DFT results

## bare α-Al2O3(0001), surface Al atom (bonded to 5 O; 1.5 Å below the adsorbate-free surface's top heavy atom) beside reacted SiMe2(NMe2)2 (split into C4H12NSi (on Al and O) and C2H6N (on Al)), coverage 0.73 per nm²
r2SCAN ΔSCF on r2SCAN+rVV10 geometries results
remark: its lab check passed, but had no case like this; other products may be lower
XPS chemical shift of Al 2p3/2 from the substrate component: 0.19 eV
initial-state component of the Al 2p3/2 binding energy shift with respect to the substrate line: 0.08 eV
final-state component of the Al 2p3/2 CLS (referenced to the substrate line): 0.11 eV

## clean (110)-oriented NiAl surface, surface Al atom (bonded to 6 Ni and 4 Al, and to Se of the adsorbate; level with the adsorbate-free surface's top heavy atom; one of 2 alike) beside reacted H2Se (split into Se (on Al and Ni) and 2 × H (on Ni)), coverage 1.08 per nm²
PBEsol ΔSCF on r2SCAN+rVV10 geometries results
remark: its lab check passed, but had no case like this; other products may be lower
XPS chemical shift of Al 2p3/2 from the substrate component: 0.36 eV

## AlN(10-10) fully covered with Al-NH<sub>2</sub> and N-H groups (one NH<sub>2</sub> per top Al, one H per top N), Al atom (in CH3AlCl; bonded to C and Cl, and to 2 N of the surface) of the adsorbed product of the step N-H* + AlMe2Cl → N-AlMeCl* + CH4, coverage 1.08 per nm²
HSE06 ΔSCF on r2SCAN+rVV10 geometries results
remark: not checked against measurements; the product may have lower forms
Al 2p3/2 core-level shift with respect to Al bound to 2 C and Cl in gaseous dimethylaluminum chloride: -2.46 eV